Relaxed structures from a DFT study of Au on W's site at the 1/2⟨111⟩ screw dislocation in W (Im-3m)

They can include metastable forms and reference structures, such as a clean host or a free molecule. Learned potentials proposed many of the starting structures, and made any amorphous part.

The defect in the dipole's cell (AuW692), relaxed in PBEsol with the first 510 atoms held:
693
Lattice="27.0911 -24.573 1.3645 27.0911 24.573 -1.3645 0 0 8.1959" pbc="T T T"
W 27.739 21.22 -1.048
W 14.846 12.286 -0.56
W 38.057 12.286 -0.622
W 18.725 10.058 -0.394
W 34.188 10.056 -0.444
W 18.725 14.513 -0.394
W 34.188 14.516 -0.444
W 18.73 5.598 -0.292
W 22.596 7.825 -0.271
W 30.321 7.82 -0.297
W 26.46 10.053 -0.285
W 22.595 12.285 -0.315
W 30.324 12.285 -0.341
W 26.46 14.517 -0.285
W 22.596 16.746 -0.27
W 30.321 16.75 -0.297
W 30.312 3.35 -0.165
W 26.457 5.587 -0.202
W 26.457 18.983 -0.201
W 30.312 21.222 -0.164
W 18.73 1.13 -0.056
W 9.648 3.382 -0.082
W 22.593 3.359 -0.137
W 26.447 1.117 -0.048
W 26.448 23.455 -0.047
W 9.663 7.834 0.073
W 18.719 -3.354 0.215
W 14.889 -1.138 0.218
W 13.558 5.616 0.33
W 13.552 10.061 0.293
W 4.501 -1.111 0.377
W 36.767 14.515 0.355
W 14.84 -5.6 0.491
W 8.349 1.134 0.536
W 17.436 7.83 0.506
W 32.897 7.823 0.546
W 17.432 12.285 0.46
W 32.9 12.285 0.502
W 32.897 16.749 0.546
W 38.052 -10.062 0.614
W 4.494 3.365 0.618
W 21.306 10.056 0.584
W 29.036 10.053 0.603
W 25.172 12.285 0.616
W 21.306 14.514 0.584
W 29.035 14.518 0.603
W 13.577 1.143 0.677
W 17.444 3.369 0.681
W 21.307 5.595 0.679
W 29.031 5.586 0.688
W 25.172 7.822 0.658
W 25.172 16.748 0.659
W 29.031 18.985 0.689
W 10.966 -7.831 0.756
W 10.956 -3.378 0.835
W 25.167 3.355 0.781
W 25.166 21.217 0.783
W 21.302 1.125 0.865
W 29.02 1.113 0.852
W 8.365 5.604 0.854
W 7.092 -5.594 1.009
W 29.011 -3.359 1.044
W 17.446 -1.116 1.026
W 25.157 -1.118 0.955
W 25.147 -18.984 1.107
W 25.147 -5.588 1.108
W 21.292 -3.351 1.072
W 12.257 3.415 1.137
W 12.257 7.837 1.137
W 32.874 -18.973 1.198
W 29.008 -16.746 1.177
W 25.144 -14.517 1.191
W 21.28 -12.286 1.248
W 29.009 -12.286 1.222
W 25.144 -10.054 1.192
W 21.283 -7.821 1.204
W 29.009 -7.825 1.177
W 32.874 -5.599 1.199
W 7.067 -1.116 1.246
W 32.879 -14.514 1.3
W 32.879 -10.059 1.301
W 17.422 -5.593 1.263
W 16.141 10.059 1.327
W 35.477 12.286 1.317
W 16.141 14.512 1.328
W 17.416 -10.056 1.35
W 13.556 -3.378 1.437
W 3.211 1.126 1.408
W 16.149 5.603 1.419
W 35.476 16.746 1.351
W 13.547 -12.287 1.528
W 36.758 -12.287 1.467
W 13.547 -7.831 1.515
W 20.017 7.828 1.501
W 23.884 10.054 1.53
W 31.611 10.053 1.461
W 20.015 12.285 1.454
W 27.748 12.285 1.518
W 23.884 14.516 1.531
W 31.611 14.518 1.461
W 10.935 1.141 1.594
W 7.069 3.37 1.591
W 23.882 5.591 1.617
W 31.605 5.588 1.551
W 27.747 7.82 1.56
W 27.747 16.75 1.561
W 23.882 18.98 1.618
W 31.605 18.983 1.552
W 40.643 -10.062 1.658
W 16.163 1.133 1.737
W 20.019 3.365 1.655
W 27.739 3.351 1.683
W 27.739 21.22 1.684
W 9.673 -5.6 1.781
W 23.876 1.121 1.778
W 27.728 -23.452 1.859
W 20.012 -1.111 1.896
W 27.729 -1.121 1.861
W 10.956 5.617 1.943
W 27.721 -18.98 2.021
W 27.722 -5.591 2.021
W 23.865 -3.352 1.955
W 31.585 -3.365 1.984
W 23.857 -16.751 2.078
W 31.587 -16.744 2.137
W 27.72 -14.516 2.108
W 23.856 -12.286 2.12
W 27.72 -10.055 2.108
W 23.857 -7.821 2.079
W 31.587 -7.828 2.138
W 19.999 -5.588 2.088
W 5.793 -3.355 2.058
W 16.145 -3.365 2.138
W 9.624 -1.138 2.056
W 38.057 12.286 2.11
W 31.589 -12.286 2.185
W 19.993 -10.054 2.177
W 1.929 -1.114 2.218
W 14.85 7.834 2.201
W 14.846 12.286 2.172
W 35.463 -14.513 2.311
W 16.127 -12.286 2.321
W 35.463 -10.06 2.311
W 16.128 -7.826 2.288
W 5.783 1.13 2.329
W 18.725 10.058 2.338
W 34.188 10.056 2.288
W 18.725 14.513 2.338
W 34.188 14.516 2.288
W 14.865 3.382 2.354
W 18.73 5.598 2.44
W 30.321 7.82 2.435
W 26.46 10.053 2.447
W 22.595 12.285 2.417
W 30.324 12.285 2.391
W 26.46 14.517 2.447
W 30.321 16.75 2.435
W 39.348 -12.287 2.501
W 12.256 -10.059 2.502
W 12.257 -5.603 2.502
W 12.258 -1.144 2.499
W 26.457 5.587 2.53
W 22.596 7.825 2.461
W 22.596 16.746 2.462
W 26.457 18.983 2.531
W 9.648 3.382 2.65
W 22.593 3.359 2.595
W 30.312 3.35 2.567
W 30.312 21.222 2.568
W 18.73 1.13 2.676
W 26.447 1.117 2.684
W 26.448 23.455 2.685
W 22.584 -1.114 2.787
W 30.302 -1.126 2.774
W 9.663 7.834 2.805
W 26.437 -21.217 2.856
W 8.368 -3.366 2.867
W 18.719 -3.354 2.947
W 26.438 -3.355 2.857
W 30.297 -18.976 2.959
W 26.432 -16.749 2.979
W 22.568 -14.518 3.035
W 26.432 -12.285 3.023
W 22.568 -10.053 3.035
W 26.432 -7.823 2.98
W 22.573 -5.587 2.95
W 30.297 -5.596 2.959
W 14.889 -1.138 2.95
W 13.552 10.061 3.025
W 34.168 -16.743 3.132
W 30.298 -14.515 3.054
W 18.704 -12.286 3.137
W 30.298 -10.057 3.055
W 18.707 -7.823 3.093
W 34.168 -7.831 3.133
W 4.501 -1.111 3.109
W 13.558 5.616 3.062
W 36.767 14.515 3.087
W 34.172 -12.286 3.178
W 14.84 -5.6 3.223
W 17.436 7.83 3.238
W 17.432 12.285 3.192
W 32.9 12.285 3.234
W 38.052 -14.512 3.345
W 14.837 -10.058 3.283
W 38.052 -10.062 3.346
W 8.349 1.134 3.268
W 32.897 7.823 3.278
W 21.306 10.056 3.316
W 29.036 10.053 3.335
W 25.172 12.285 3.348
W 21.306 14.514 3.316
W 29.035 14.518 3.335
W 32.897 16.749 3.278
W 13.577 1.143 3.409
W 4.494 3.365 3.35
W 17.444 3.369 3.413
W 21.307 5.595 3.411
W 29.031 5.586 3.42
W 25.172 7.822 3.39
W 25.172 16.748 3.391
W 29.031 18.985 3.421
W 10.966 -7.831 3.488
W 25.167 3.355 3.513
W 25.166 21.217 3.515
W 10.956 -3.378 3.567
W 21.302 1.125 3.597
W 29.02 1.113 3.584
W 8.365 5.604 3.586
W 7.092 -5.594 3.741
W 25.157 -1.118 3.687
W 29.011 -21.213 3.774
W 25.147 -18.984 3.839
W 25.147 -5.588 3.84
W 21.292 -3.351 3.804
W 29.011 -3.359 3.776
W 17.446 -1.116 3.758
W 32.874 -18.973 3.93
W 29.008 -16.746 3.909
W 25.144 -14.517 3.923
W 25.144 -10.054 3.924
W 21.283 -7.821 3.936
W 29.009 -7.825 3.909
W 32.874 -5.599 3.931
W 12.257 3.415 3.869
W 12.257 7.837 3.869
W 32.879 -14.514 4.032
W 21.28 -12.286 3.98
W 29.009 -12.286 3.954
W 32.879 -10.059 4.033
W 17.422 -5.593 3.995
W 7.067 -1.116 3.978
W 35.477 12.286 4.049
W 17.416 -10.056 4.082
W 3.211 1.126 4.14
W 16.141 10.059 4.059
W 16.141 14.512 4.06
W 35.476 16.746 4.083
W 36.758 -12.287 4.199
W 13.547 -7.831 4.247
W 13.556 -3.378 4.169
W 16.149 5.603 4.151
W 20.017 7.828 4.233
W 31.611 10.053 4.193
W 20.015 12.285 4.186
W 31.611 14.518 4.193
W 13.547 -12.287 4.26
W 10.935 1.141 4.326
W 7.069 3.37 4.323
W 23.882 5.591 4.349
W 31.605 5.588 4.283
W 27.747 7.82 4.292
W 23.884 10.054 4.262
W 27.748 12.285 4.25
W 23.884 14.516 4.263
W 27.747 16.75 4.293
W 31.605 18.983 4.283
W 40.643 -10.062 4.39
W 20.019 3.365 4.387
W 27.739 3.351 4.415
W 23.882 18.98 4.35
W 27.739 21.22 4.416
W 9.673 -5.6 4.513
W 16.163 1.133 4.469
W 23.876 1.121 4.51
W 27.728 -23.452 4.591
W 20.012 -1.111 4.628
W 27.729 -1.121 4.593
W 23.865 -3.352 4.687
W 31.585 -3.365 4.716
W 10.956 5.617 4.675
W 27.721 -18.98 4.753
W 23.857 -16.751 4.81
W 27.72 -14.516 4.84
W 27.72 -10.055 4.84
W 23.857 -7.821 4.811
W 19.999 -5.588 4.82
W 27.722 -5.591 4.753
W 5.793 -3.355 4.79
W 9.624 -1.138 4.788
W 38.057 12.286 4.842
W 31.587 -16.744 4.869
W 23.856 -12.286 4.852
W 31.589 -12.286 4.917
W 19.993 -10.054 4.909
W 31.587 -7.828 4.87
W 16.145 -3.365 4.87
W 14.85 7.834 4.933
W 14.846 12.286 4.904
W 35.463 -14.513 5.043
W 35.463 -10.06 5.043
W 16.128 -7.827 5.02
W 1.929 -1.114 4.95
W 34.188 10.056 5.02
W 34.188 14.516 5.02
W 16.127 -12.286 5.053
W 5.783 1.13 5.061
W 14.865 3.382 5.086
W 18.725 10.058 5.07
W 22.595 12.285 5.149
W 30.324 12.285 5.123
W 18.725 14.513 5.07
W 39.348 -12.287 5.233
W 12.256 -10.059 5.234
W 12.257 -5.603 5.234
W 12.258 -1.144 5.231
W 18.73 5.598 5.172
W 22.596 7.825 5.193
W 30.321 7.82 5.167
W 26.46 10.053 5.179
W 26.46 14.517 5.179
W 22.596 16.746 5.194
W 30.321 16.75 5.167
W 22.593 3.359 5.327
W 30.312 3.35 5.299
W 26.457 5.587 5.262
W 26.457 18.983 5.263
W 30.312 21.222 5.3
W 18.73 1.13 5.408
W 26.447 1.117 5.416
W 9.648 3.382 5.382
W 26.448 23.455 5.417
W 22.584 -1.114 5.519
W 30.302 -1.126 5.506
W 9.663 7.834 5.537
W 26.437 -21.217 5.588
W 8.368 -3.366 5.599
W 26.438 -3.355 5.589
W 30.297 -18.976 5.691
W 26.432 -16.749 5.711
W 26.432 -7.823 5.712
W 22.573 -5.587 5.682
W 30.297 -5.596 5.691
W 18.719 -3.354 5.679
W 14.889 -1.138 5.682
W 22.568 -14.518 5.767
W 30.298 -14.515 5.786
W 26.432 -12.285 5.755
W 22.568 -10.053 5.767
W 30.298 -10.057 5.786
W 18.707 -7.823 5.825
W 4.501 -1.111 5.841
W 13.558 5.616 5.794
W 13.552 10.061 5.757
W 36.767 14.515 5.819
W 34.168 -16.743 5.864
W 18.704 -12.286 5.869
W 34.172 -12.286 5.91
W 34.168 -7.831 5.865
W 17.432 12.285 5.924
W 14.837 -10.058 6.015
W 14.84 -5.6 5.955
W 8.349 1.134 6
W 17.436 7.83 5.97
W 32.897 7.823 6.01
W 21.306 10.056 6.048
W 32.9 12.285 5.966
W 21.306 14.514 6.048
W 32.897 16.749 6.01
W 38.052 -14.512 6.077
W 38.052 -10.062 6.078
W 13.577 1.143 6.141
W 4.494 3.365 6.082
W 17.444 3.369 6.145
W 21.307 5.595 6.143
W 25.172 7.822 6.122
W 29.036 10.053 6.067
W 25.172 12.285 6.08
W 29.035 14.518 6.067
W 25.172 16.748 6.123
W 10.966 -7.831 6.22
W 25.167 3.355 6.245
W 29.031 5.586 6.152
W 29.031 18.985 6.153
W 25.166 21.217 6.247
W 10.956 -3.378 6.299
W 21.302 1.125 6.329
W 29.02 1.113 6.316
W 8.365 5.604 6.318
W 25.157 -1.118 6.419
W 29.011 -21.213 6.506
W 7.092 -5.594 6.473
W 21.292 -3.351 6.536
W 29.011 -3.359 6.508
W 17.446 -1.116 6.49
W 25.147 -18.984 6.571
W 29.008 -16.746 6.641
W 29.009 -7.825 6.641
W 25.147 -5.588 6.572
W 12.257 3.415 6.601
W 12.257 7.837 6.601
W 32.874 -18.973 6.662
W 25.144 -14.517 6.655
W 21.28 -12.286 6.712
W 29.009 -12.286 6.686
W 25.144 -10.054 6.655
W 21.283 -7.821 6.668
W 17.422 -5.593 6.727
W 32.874 -5.599 6.663
W 7.067 -1.116 6.71
W 32.879 -14.514 6.764
W 17.416 -10.056 6.814
W 32.879 -10.059 6.765
W 16.141 10.059 6.791
W 35.477 12.286 6.781
W 16.141 14.512 6.792
W 35.476 16.746 6.815
W 36.758 -12.287 6.931
W 13.556 -3.378 6.901
W 3.211 1.126 6.872
W 16.149 5.603 6.883
W 31.611 10.053 6.925
W 20.015 12.285 6.918
W 31.611 14.518 6.926
W 13.547 -12.287 6.992
W 13.547 -7.831 6.979
W 31.605 5.588 7.015
W 20.017 7.828 6.965
W 27.747 7.82 7.024
W 23.884 10.054 6.994
W 27.748 12.285 6.982
W 23.884 14.516 6.995
W 27.747 16.75 7.025
W 31.605 18.983 7.016
W 40.643 -10.062 7.122
W 10.935 1.141 7.058
W 7.069 3.37 7.055
W 20.019 3.365 7.119
W 27.739 3.351 7.147
W 23.882 5.591 7.081
W 23.882 18.98 7.082
W 9.673 -5.6 7.245
W 16.163 1.133 7.201
W 23.876 1.121 7.242
W 27.728 -23.452 7.323
W 27.729 -1.121 7.325
W 23.865 -3.352 7.419
W 31.585 -3.365 7.448
W 20.012 -1.111 7.36
W 10.956 5.617 7.407
W 27.721 -18.98 7.485
W 23.857 -16.751 7.542
W 23.857 -7.821 7.543
W 27.722 -5.591 7.485
W 5.793 -3.355 7.522
W 9.624 -1.138 7.52
W 31.587 -16.744 7.601
W 27.72 -14.516 7.572
W 23.856 -12.286 7.584
W 31.589 -12.286 7.649
W 19.993 -10.054 7.641
W 27.72 -10.055 7.572
W 31.587 -7.828 7.602
W 19.999 -5.588 7.552
W 16.145 -3.365 7.602
W 1.929 -1.114 7.682
W 14.85 7.834 7.665
W 35.463 -14.513 7.775
W 16.127 -12.286 7.785
W 35.463 -10.06 7.775
W 16.128 -7.827 7.752
W 5.783 1.13 7.793
W 14.865 3.382 7.819
W 39.348 -12.287 7.966
W 12.256 -10.059 7.966
W 12.257 -5.603 7.966
W 12.258 -1.144 7.963
W 30.302 -1.126 8.238
W 26.437 -21.217 8.32
W 8.368 -3.366 8.331
W 26.438 -3.355 8.321
W 22.584 -1.114 8.251
W 30.297 -18.976 8.423
W 26.432 -16.749 8.443
W 26.432 -7.823 8.444
W 22.573 -5.587 8.414
W 30.297 -5.596 8.423
W 22.568 -14.518 8.499
W 30.298 -14.515 8.518
W 26.432 -12.285 8.487
W 22.568 -10.053 8.499
W 30.298 -10.057 8.519
W 34.168 -16.743 8.596
W 18.704 -12.286 8.601
W 34.172 -12.286 8.642
W 18.707 -7.823 8.557
W 34.168 -7.831 8.597
W 14.837 -10.058 8.748
W 38.052 -14.512 8.809
W 29.011 -21.213 9.238
W 44.52 5.601 -0.092
W 34.159 -3.371 0.227
W 38.02 -1.158 0.234
W 40.614 3.366 0.151
W 40.64 7.824 0.166
W 47.105 -3.362 0.273
W 43.222 -1.068 0.294
W 50.968 -1.124 0.408
W 36.763 5.597 0.441
W 36.768 10.055 0.361
W 47.124 1.114 0.53
W 38.045 -5.617 0.567
W 36.707 1.128 0.71
W 32.883 3.353 0.699
W 47.094 5.594 0.727
W 21.306 18.978 0.672
W 41.941 -7.833 0.824
W 43.234 3.366 0.772
W 41.953 -3.376 0.936
W 43.218 7.823 0.934
W 32.873 -1.131 0.967
W 45.818 -5.595 1.056
W 39.347 10.057 1.145
W 21.284 -16.749 1.204
W 49.681 -3.36 1.223
W 39.344 5.606 1.174
W 36.734 -3.385 1.278
W 45.816 -1.127 1.288
W 39.268 1.147 1.333
W 17.414 -14.516 1.354
W 36.754 -7.836 1.435
W 49.679 1.112 1.419
W 35.476 7.826 1.361
W 35.454 3.362 1.522
W 20.016 16.745 1.497
W 41.946 1.16 1.612
W 45.817 3.364 1.586
W 40.648 -5.615 1.676
W 31.591 1.111 1.747
W 44.526 -7.83 1.861
W 40.646 -1.164 1.876
W 35.439 -1.137 1.912
W 41.929 5.594 1.882
W 41.927 10.056 1.925
W 23.869 -21.221 1.955
W 44.522 -3.354 2.003
W 38.059 7.826 2.144
W 19.992 -14.518 2.179
W 35.455 -5.604 2.216
W 48.392 -1.128 2.222
W 52.249 1.116 2.32
W 38.033 3.378 2.26
W 44.531 1.122 2.378
W 48.388 3.351 2.436
W 34.183 5.591 2.387
W 39.347 -7.837 2.494
W 39.342 -3.413 2.477
W 34.157 1.112 2.623
W 44.509 5.587 2.633
W 43.239 -5.605 2.759
W 22.575 -18.985 2.95
W 40.635 3.377 2.867
W 40.637 7.826 2.9
W 34.157 -3.372 2.959
W 47.106 -3.365 3.005
W 38.014 -1.151 2.963
W 43.249 -1.144 3.039
W 18.708 -16.746 3.097
W 50.966 -1.124 3.14
W 36.768 10.055 3.093
W 36.763 5.599 3.175
W 38.043 -5.617 3.299
W 47.095 1.111 3.258
W 36.714 1.132 3.447
W 32.885 3.353 3.433
W 21.306 18.976 3.405
W 43.238 3.356 3.517
W 47.093 5.594 3.456
W 41.941 -7.834 3.557
W 41.949 -3.395 3.664
W 32.874 -1.131 3.7
W 43.218 7.826 3.664
W 45.818 -5.597 3.786
W 21.284 -16.749 3.937
W 39.355 5.583 3.915
W 39.349 10.056 3.878
W 36.735 -3.384 4.008
W 49.682 -3.361 3.955
W 45.815 -1.129 4.017
W 39.312 1.133 4.049
W 17.414 -14.516 4.086
W 49.679 1.113 4.149
W 35.477 7.825 4.094
W 36.754 -7.836 4.166
W 20.016 16.745 4.229
W 41.981 1.096 4.282
W 35.46 3.363 4.254
W 45.822 3.355 4.307
W 40.644 -5.619 4.407
W 31.591 1.111 4.478
W 44.527 -7.831 4.593
W 40.634 -1.212 4.59
W 35.437 -1.138 4.642
W 41.931 5.593 4.611
W 23.867 -21.221 4.685
W 44.536 -3.374 4.744
W 41.928 10.056 4.658
W 19.993 -14.517 4.911
W 35.454 -5.605 4.949
W 38.06 7.824 4.874
W 48.39 -1.127 4.952
W 38.052 3.372 4.989
W 44.535 1.113 5.123
W 52.247 1.116 5.051
W 34.184 5.591 5.119
W 39.346 -7.839 5.227
W 39.335 -3.418 5.214
W 48.389 3.352 5.166
W 34.158 1.114 5.355
W 44.526 5.61 5.361
W 43.237 -5.604 5.494
W 40.688 3.315 5.613
W 40.639 7.824 5.632
W 22.574 -18.984 5.682
W 34.159 -3.371 5.691
W 47.105 -3.361 5.739
W 38.011 -1.142 5.692
W 18.707 -16.745 5.827
W 43.229 -1.156 5.756
W 36.768 10.055 5.825
W 50.966 -1.123 5.872
W 36.768 5.596 5.907
W 38.042 -5.619 6.033
W 47.114 1.114 5.983
W 21.306 18.977 6.136
W 36.711 1.133 6.173
W 32.884 3.353 6.163
W 43.303 3.41 6.222
W 47.097 5.595 6.188
W 41.94 -7.834 6.289
W 41.942 -3.392 6.399
W 32.873 -1.131 6.431
W 43.218 7.824 6.397
W 45.819 -5.597 6.52
W 39.357 5.588 6.633
W 39.348 10.056 6.609
W 21.285 -16.747 6.668
W 36.736 -3.382 6.741
W 49.682 -3.36 6.687
W 17.415 -14.514 6.818
W 45.814 -1.124 6.75
W 39.316 1.119 6.802
W 35.477 7.824 6.825
W 36.754 -7.835 6.899
W 49.678 1.113 6.881
Au 42.039 1.175 7.046
W 35.458 3.361 6.984
W 45.838 3.37 7.044
W 20.016 16.745 6.961
W 40.645 -5.616 7.141
W 31.592 1.111 7.211
W 44.525 -7.829 7.325
W 40.633 -1.156 7.319
W 41.933 5.589 7.345
W 23.867 -21.221 7.418
W 35.44 -1.137 7.375
W 41.927 10.055 7.389
W 44.526 -3.354 7.481
W 19.992 -14.517 7.644
W 38.059 7.826 7.606
W 35.454 -5.605 7.681
W 48.39 -1.126 7.685
W 38.032 3.37 7.722
W 52.248 1.116 7.783
W 39.341 -3.418 7.947
W 44.609 1.151 7.867
W 48.391 3.354 7.9
W 34.182 5.591 7.851
W 39.346 -7.839 7.959
W 34.155 1.113 8.085
W 43.239 -5.6 8.224
W 22.577 -18.984 8.414
W 18.708 -16.746 8.561
